Calculated properties

PET-OMat-S (machine-learned potential) run on W6Mo (Fmmm), +0.75% uniaxial strain along [010] finished: energy relative to the unstrained cell = 0.955 meV/atom, uniaxial stress, positive in tension = 2.568 GPa
DFT-PBEsol run on LaBiFe2O6 (R32), -1.6% biaxial strain in the (0001) plane (remark: doubtful) finished: energy relative to the unstrained cell = 5.401 meV/atom
MACE-MPA-0 (machine-learned potential) run on MgCd2ZnO4 (Pm, monoclinic), (001)-plane biaxial strain: +3.6% finished: energy relative to the unstrained cell = 12.62 meV/atom, mean in-plane stress, positive in tension = 3.907 GPa
DFT-PBEsol run on HfSeTe, nanosheet, biaxial strain ε∥ = +6% finished: energy relative to the unstrained cell = 54.34 meV/atom, mean in-plane stress, positive in tension = 3.270 N/m
MACE-MPA-0 (machine-learned potential) run on CoZnO2 (Cm), -2% biaxial strain in the (001) plane finished: energy relative to the unstrained cell = 5.398 meV/atom, mean in-plane stress, positive in tension = -3.519 GPa
DFT-PBE run on GaPb3 (P6_3/mmc, hexagonal), biaxially strained by +3% in the (0001) plane, cell otherwise fixed (remark: doubtful) finished: energy relative to the unstrained cell = 13.39 meV/atom
SevenNet-0 (machine-learned potential) run on HfNb5N6 (C2/m, monoclinic), under uniaxial strain of +0.75% in the [100] direction finished: energy relative to the unstrained cell = 0.400 meV/atom, uniaxial stress, positive in tension = 1.524 GPa
rev-vdW-DF2 run on WMo3Se8 (Pmm2, orthorhombic), (010)-plane biaxial strain: -1.2% finished: energy relative to the unstrained cell = 4.312 meV/atom, mean in-plane stress, positive in tension = -2.690 GPa
DFT (r2SCAN) run on BiScSTe2, nanosheet, biaxial strain ε∥ = +2% finished: energy relative to the unstrained cell = 6.061 meV/atom, mean in-plane stress, positive in tension = 1.655 N/m
DFT-PBEsol run on B4P2AsSb (Pmm2, orthorhombic), under uniaxial strain of +2% in the [001] direction finished: energy relative to the unstrained cell = 4.149 meV/atom, uniaxial stress, positive in tension = 5.028 GPa
DFT-PBE run on Sc2InHf2N5 (R-3m, rhombohedral), under uniaxial strain of +1% in the [11-20] direction finished: energy relative to the unstrained cell = 1.199 meV/atom, uniaxial stress, positive in tension = 3.046 GPa
PET-OMat-S (machine-learned potential) run on Ta2Se8I (I422, tetragonal), (001)-plane biaxial strain: -1.6% finished: energy relative to the unstrained cell = 1.554 meV/atom, mean in-plane stress, positive in tension = -0.577 GPa